Simulation summary

compound & space group & system & method & remark & result \\
\hline
Ca and Zr co-doped wurtzite AlN (8.33% and 8.33% of cation sites, respectively) & - & relaxed lattice parameters and positions (zero stress), one Al$_{40}$Ca$_{4}$Zr$_{4}$N$_{48}$ SQS, no configurational averaging & DFT-HSE06 & the same calculation in r2SCAN+rVV10 missed its lab check & electromechanical coupling kt² 9.7 % \\
amorphous In-Ga-Zn oxide (In:Ga:Zn = 10:1:1) & - & O atom (neighbours In at 2.09 Å (which has 5 O), In at 2.10 Å (5 O), In at 2.21 Å (6 O); 2.7 Å from the defect) at an O vacancy holding one H (charge +1; as H on metal; the missing O was bonded to 3 In and 1 Zn; nearest metals In at 2.1 Å, In at 2.2 Å, Zn at 2.4 Å, In at 2.8 Å and In at 3.4 Å) & DFT-r2SCAN & such values missed their lab check; a learned potential made the glass & quadrupole coupling C_Q of ¹⁷O 1.53 MHz; field-gradient asymmetry η 0.27 \\
SiI3OCH3 adsorbed on Si-terminated TaSi2(10-12) & - & - & r2SCAN+rVV10//rev-vdW-DF2 & the same calculation in rev-vdW-DF2 missed its lab check & adsorption energy (negative if bound) -0.71 eV; formation energy (against CH4(g), H2O(g), SiH4(g), HI(g) and H2(g)) -2.49 eV \\
a shorted capacitor of polar (Pca21) Hf0.5Zr0.5O2 (001) between IrAl(110) electrodes & - & 8 cation planes thick, ordered alloy, CsCl-type IrAl strained to fit the film, abrupt single-domain model, polarization counted from cubic fluorite, polarized from bottom to top, with one O moved from the film's outermost layer into the electrode at the bottom interface, one per 79 Å², neutral cell & RPBE on r2SCAN+rVV10 geometries & not checked against measurements; an unfinished lab check has two electrodes in the wrong order & energy to move that O into the electrode 3.11 eV \\
monoclinic P21/c Hf$_{0.5}$Zr$_{0.5}$O$_{2}$ with 9.38% cation-site Be doping and 4.69% of O sites vacant for charge compensation & - & relaxed lattice parameters and positions (zero stress), one Zr$_{15}$Hf$_{14}$Be$_{3}$O$_{61}$ SQS, no configurational averaging & DFT-r2SCAN & not checked against measurements & calculated band gap (counting any defect levels) 4.04 eV \\
the reaction SiH3N(CH3)2* → SiH2N(CH3)2* + H* on Ni-terminated δ-Ni2Si(100) (axes b < a < c) & - & - & harmonic transition-state theory on RPBE//rev-vdW-DF2 & it probably has a faster way to split & log10 of the forward rate constant in s⁻¹ (200 °C) 13.0; log10 of the forward rate constant in s⁻¹ (300 °C) 13.1; log10 of the forward rate constant in s⁻¹ (400 °C) 13.1; log10 of the backward rate constant in s⁻¹ (300 °C, per site at unit coverages) 7.4; log10 of the reaction probability per collision from the gas (300 °C) 0.0 \\
amorphous InGaZnO$_{4}$ generated with a cooling rate of 270 K/ps & - & In atom (bonded to 6 O at 2.08 to 2.31 Å), quenched structure 8, no defects & DFT-r2SCAN & such values missed their lab check, which had only other elements; a learned potential made the glass & quadrupole coupling C_Q of ¹¹⁵In -135 MHz; field-gradient asymmetry η 0.54 \\
a-In–Ga–Zn–O with cation ratio In:Ga:Zn = 2:1:1 & - & In atom (neighbours O at 2.16, 2.21, 2.22, 2.24, 2.25 and 2.29 Å; nearest metal Ga at 3.13 Å; 4.91 Å from the defect) at an O vacancy (charge +1; the missing O was bonded to 1 In, 1 Ga and 1 Zn; nearest metals Zn at 1.7 Å, Ga at 2.0 Å, In at 2.2 Å, Ga at 2.8 Å and Zn at 3.5 Å) & LAK on r2SCAN geometries & not checked against measurements; a learned potential made the glass; it may ionize in a larger cell; the isotropic part lacks core polarization; this form is never the stable one in HSE06 & isotropic ¹¹⁵In hyperfine coupling 38.3 MHz; principal ¹¹⁵In hyperfine value (smallest in size) 36.7 MHz; principal ¹¹⁵In hyperfine value (middle in size) 37.0 MHz; principal ¹¹⁵In hyperfine value (largest in size) 41.1 MHz \\
Cl⁻ + In(NH$_{3}$) dissociation channel of the weakly bound gas-phase adduct InCl(NH$_{3}$)⁻ & - & - & ωB97M-V//ωB97X-D3(BJ) & not checked against measurements & dissociation energy at 0 K 1.18 eV \\
(0001)-oriented 4H-SiC bearing a single OH on every first-layer Si, following ligand exchange of OH for F at an areal density of 6.1 × 10¹⁴ cm⁻² & - & removal of one surface atom as SiF(g), periodic surface cell, 0.98 nm² in area & RPBE//r2SCAN+rVV10 & not checked against measurements; an upper bound; on the hexagonally stacked one of this polytype's two terraces; the starting surface has a lower form & removal energy (at the easiest site found, with any ligands taken from the surface) 8.36 eV \\
bond scission in SiHCl$_{3}$* yielding SiHCl$_{2}$* + Cl* on Si-terminated TiSi(210) (axes chosen so that b < c < a) & - & - & rev-vdW-DF2 & this method missed its lab check; the barrier may be too low, as DFT didn't follow the whole path & activation barrier from the adsorbed reactant 0.20 eV; energy of the transition state relative to the gas-phase reactant -1.25 eV \\
hafnium silicate & I4$_{1}$/amd & Ti$_{\mathrm{Hf}}$ defect & G₀W₀@r2SCAN + r2SCAN relaxation energies & less sure for a partly filled d or f shell; the host's gap may be too narrow; not converged with the cell's size; not checked against measurements & transition level above valence band (0/-1) 4.22 eV \\
Pd5HgSe & P4/mmm & r2SCAN structure & LAK + Boltzmann transport with a constant mean free path & not checked against measurements & transverse orbital magnetoresistance Δρ/ρ (averaged over three axes, with field times mean free path at 100 T nm) 2.2 %; transverse orbital magnetoresistance Δρ/ρ (averaged over three axes, with field times mean free path at 1000 T nm) 44 %; longitudinal orbital magnetoresistance Δρ/ρ (averaged over three axes, with field times mean free path at 100 T nm) 0.53 %; longitudinal orbital magnetoresistance Δρ/ρ (averaged over three axes, with field times mean free path at 1000 T nm) 12 % \\
methylated amorphous SiO2 (a model of SiOCH), with 2.8 Si-CH3 and 1.4 OH per nm² & - & reaction Hthd → thd* + H* (by O-H scission, opening one of the surface's Si-O bonds; Hthd = 2,2,6,6-tetramethyl-3,5-heptanedione (enol)), 1.45 nm² cell & r2SCAN+rVV10 & one patch of a glass that a learned potential made; the slab may have a lower form & H-O distance at the transition state (a bond that the reaction forms) 0.97 Å; O-Si distance at the transition state (a bond that the reaction forms) 1.65 Å; O-H distance at the transition state (a bond that the reaction breaks) 2.97 Å; O-Si distance at the transition state (a bond that the reaction breaks) 2.46 Å; lower bound on the transition state's imaginary frequency 84 cm-1 \\
Li and Al co-doped wurtzite ZnO (16.7% and 16.7% of cation sites, respectively) & - & zero pressure, one Zn$_{32}$Li$_{8}$Al$_{8}$O$_{48}$ SQS, single-domain state & DFT-PBEsol & not checked against measurements & piezoelectric constant e33 1.23 C/m²; piezoelectric constant e31 -0.53 C/m²; piezoelectric constant e15 -0.47 C/m²; piezoelectric constant e31,f of a clamped film -1.12 C/m² \\
Si$_{22}$C$_{22}$O$_{33}$H$_{66}$ model of organosilicate glass (SiCOH) with a methyl-to-silicon ratio of 1 & - & reaction Si-O + HCl → Si-Cl + H-O of one molecule with one Si-O bond, at one 1.64 Å bond picked for a low transition state, with the attacked Si bonded to O at 1.62, O at 1.64, O at 1.65 and C at 1.84 Å, and the leaving O to 2 Si at an angle of 127° to the bond & r2SCAN+rVV10 & this method missed its lab check on reaction energies; the glass is a bond-switching model & free energy of reaction (each gas at 1 bar, 25 °C) 0.55 eV; free energy of reaction (each gas at 1 bar, 400 °C) 1.10 eV; free energy of reaction (each gas at 1 bar, 900 °C) 1.79 eV \\
gaseous ZnEt & - & name: ethylzinc & ωB97M-V//ωB97X-D3(BJ) & - & Zn 4s share of the extra electron's orbital in the relaxed anion 46 %; C 2p share of the extra electron's orbital in the relaxed anion 27 %; C 2s share of the extra electron's orbital in the relaxed anion 6 %; share of the extra electron's orbital in the relaxed anion that lies outside the free atoms' occupied shells 18 %; root-mean-square radius of the extra electron's orbital in the relaxed anion 2.4 Å \\
hydroxylated α-Al2O3(0001), with 15.3 bridging OH per nm², after adsorbing 0.7 HCl per nm² & - & 1.37 nm² cell & r2SCAN+rVV10 & - & mean Bader charge (added Cl held by hydrogen bonds alone) -0.75 e \\
a single Mo adatom on Cu(100) with a quarter monolayer of I & - & - & r2SCAN+rVV10 & the added element's arrangement is assumed & distance to the nearest Cu atom (at the easiest hop's saddle) 2.49 Å; height above the clean surface's outermost atom (at the easiest hop's saddle) 0.10 Å; Bader charge (at the easiest hop's saddle) 0.68 e; magnitude of its Hirshfeld spin moment (at the easiest hop's saddle) 3.60 μB \\
amorphous In-Ga-Zn oxide (In:Ga:Zn = 1:2:1) & - & Zn atom (bonded to 4 O at 1.88 to 2.09 Å), defect-free, quenched sample 2 & HSE06 on r2SCAN geometries & such values missed their lab check; a learned potential made the glass & quadrupole coupling C_Q of ⁶⁷Zn 24.1 MHz \\
indium gallium oxide (amorphous, 3 In per 1 Ga) & - & H atom (neighbours Ga at 1.66 Å (which has 3 O), In at 1.96 Å (5 O); nearest O at 2.71 and 2.72 Å) at an O vacancy holding one H (charge 0; as H on metal; the missing O was bonded to 2 In and 2 Ga; nearest metals Ga at 2.0 Å, In at 2.3 Å, Ga at 2.4 Å, In at 2.4 Å and Ga at 3.4 Å) & LAK on r2SCAN geometries & a learned potential made the glass; it may ionize in a larger cell; this form is never the stable one in HSE06 & net s spin on the atom (in its PAW sphere) 0.000 electrons \\
Si dangling bond back-bonded to three C atoms near the Al$_{2}$O$_{3}$/4H-SiC(0001) interface & - & 0.9 Å into the 4H-SiC from interface 1, the Si face, (0001), of 4H-SiC against Al2O3, total charge 0, reaction: Si• + H2 → Si-H + H & HISS & one path at one site in one model; the end was held apart, and is no minimum; a doubtful saddle; no saddle lies above both ends; the same calculation in HSE06 missed its lab check & reverse barrier 0.00 eV \\
pristine rhodium (111) substrate & - & C atom (bonded to 3 H and N; one of 2 alike) of intact adsorbed SiMe3(NMe2), at a coverage of 1.01/nm² & PBEsol ΔSCF on r2SCAN+rVV10 geometries & not checked against measurements & core-level C 1s binding-energy shift (relative to C bonded to 3 H and N in gaseous SiMe3(NMe2), after adding the adsorbate-free surface's work function) -0.61 eV \\
Si(100)-p(2×2) (clean, buckled dimers) & - & In atom (bonded to 2 Si of the surface) of reacted InCl3 (split into In (on Si) and 3 × Cl (on Si)), at a coverage of 0.85/nm² & PBEsol ΔSCF on r2SCAN+rVV10 geometries & not checked against measurements; other products may be lower; less sure, as electrons probably drifted into a level that the hole pulls down & core-level In 3d5/2 binding-energy shift (relative to In bonded to 3 Cl in gaseous InCl3) -3.49 eV \\